Computed values

compound & symmetry & functional & shear modulus μ [GPa] & Young's modulus (Y) [GPa] \\
\hline
CdPd$_9$Mn$_2$ & P4/mmm & r2SCAN meta-GGA & 49 & 134 \\
InSe & C2/m & r2SCAN+rVV10 & 14 & 36 \\